Computed values

Q: What does DFT-PBEsol give for ordered In₂Sb₀.₅P₀.₅Bi (No. 82) ((001)-plane biaxial strain: +3%)?
A: The minimum optical phonon frequency ω_min at the Γ point (imaginary modes negative) is 30.58 cm^-1.

Q: What does r2SCAN+D3(BJ) give for GaCl (gallium(I) chloride) (No. 12) (strained +3.6% in shear between [100] and [010])?
A: The minimum optical phonon frequency ω_min at the Γ point (imaginary modes negative) is 61.22 cm^-1.

Q: What does RS-DDH give for CsRbCa2As2 (P4mm) (on the lattice of CsRbCa2P2)?
A: The calculated minimum direct energy gap is 2.685 eV.

Task: estimate the DFT-HSE06 result for SbCu (No. 194).
Answer: calculated Eg 0.00 eV

Q: What does DFT-r2SCAN give for Ba₄GeP (No. 123)?
A: The ρ0λ along c is 40.51 10⁻¹⁶ Ω m².

Q: What does PET-OMat-S (machine-learned potential) give for Ta₃V₂CN₄ (No. 187)?
A: The G_VRH is 208.0 GPa, the E_VRH is 516.3 GPa, the C11 is 625.7 GPa, the C12 is 180.8 GPa, the C13 is 156.7 GPa and the C33 is 756.5 GPa.

Task: estimate the DFT-r2SCAN result for Lu2Hf2O7 (C2/m) (on the lattice of La2Hf2O7).
Answer: minimum optical phonon frequency ω_min at the Γ point (imaginary modes negative) 75.59 cm^-1

Task: estimate the DFT-HSE06 result for Ni₄CdSb (No. 12) (remark: doubtful).
Answer: E_form 0.00 eV/atom

Q: What does PET-OMat-S (machine-learned potential) give for InVO₂ (No. 166)?
A: The G_VRH is 36.91 GPa, the E_VRH is 100.1 GPa, the C11 is 157.8 GPa, the C12 is 111.1 GPa, the C13 is 59.19 GPa and the C33 is 280.3 GPa.

Q: What does DFT-PBEsol give for L12 VIr₃?
A: The C44 is 288.2 GPa, the νH is 0.230, the polycrystalline longitudinal elastic wave velocity vl is 5.933 km/s, the aggregate shear-wave velocity VS is 3.512 km/s and the θD from elastic constants is 484.3 K.

Task: estimate the B3PW91 result for Ge3Si7 (R3m).
Answer: calculated Eg 1.53 eV
In experiments on Si0.7Ge0.3 (alloy, amorphous), the optical gap is 1.55 eV (film, hydrogenated (a-Si1-xGex:H), glow discharge).

Task: estimate the DFT-r2SCAN result for Ge₄C (No. 160) (remark: without LO-TO splitting).
Answer: ω_max(Γ) 634 cm^-1

Task: estimate the HSE12 result for ordered Sr₀.₅Ca₀.₅F₂ (No. 123).
Answer: calculated minimum direct energy gap 9.652 eV

Task: estimate the DFT-PBEsol result for Zn2Hf2S5O (P1).
Answer: mh* (harmonic average over directions) 0.728 mₑ, G_VRH 32.80 GPa, E_VRH 83.59 GPa, max. Γ phonon freq. (computed cell) 678.8 cm^-1, excess enthalpy over a mechanical mixture of R3c ZnHfO₃ and R3c ZnHfS₃ -11.77 meV atom⁻¹ and νH 0.274

Task: estimate the DFT-HSE06 result for Ba2LuO3F (P4/nmm).
Answer: V/N 18.0 Å3/atom

Task: estimate the DFT-PBEsol result for Rb₂HfBr₄I₂ (No. 12) (under uniaxial strain of -2.4% in the [010] direction).
Answer: V/N 36.0 Å3/atom

Task: estimate the PET-OMAD-S (machine-learned potential) result for LaRh₂GaGe (No. 107).
Answer: G_VRH 47.79 GPa, E_VRH 125.4 GPa, C11 163.3 GPa, C12 103.6 GPa, C13 78.76 GPa and C33 157.8 GPa

Q: What does SevenNet-l3i5 (machine-learned potential) give for YPtSn (No. 186)?
A: The G_VRH is 31.86 GPa, the E_VRH is 85.66 GPa, the C11 is 161.0 GPa, the C12 is 107.4 GPa, the C13 is 60.81 GPa and the C33 is 99.18 GPa.

Q: What does DFT-PBEsol give for ScNi₂P₂ (No. 164) (remark: without LO-TO splitting)?
A: The ω_max(Γ) is 376 cm^-1.

Task: estimate the DFT-r2SCAN result for BaSnO3 (Cmcm).
Answer: D_calc 6.922 g cm⁻³, average nearest-neighbor distance 2.225 Å, lattice parameter a 3.255 Å, length of lattice vector b 11.33 Å, c-axis length 7.913 Å and avg. NN distance at the Ba site (8 neighbors) 2.743 Å
When BaSnO3 (Pm-3m) is measured, the density is 7.24 g/cm³.

Task: estimate the r2SCAN+rVV10 result for CoAl2 (Fm-3m).
Answer: DOS near EF (about ±0.2 eV) 0.601 states/eV per atom and Fermi-surface average of vF 5.898 10⁵ m/s

Q: What does optB86b-vdW give for Na₂LaScSeS₃ (No. 6) ((010)-plane biaxial strain: +2%)?
A: The V/N is 23.9 Å3/atom.

Q: What does DFT-HSE06 give for Y₂Ir₆B (No. 225)?
A: The DOS near EF (about ±0.2 eV) is 0.336 states/eV per atom.

Q: What does SevenNet-0 (machine-learned potential) give for BiSbOS₂ (No. 46)?
A: The minimum optical phonon frequency ω_min at the Γ point (imaginary modes negative) is -111.8 cm^-1.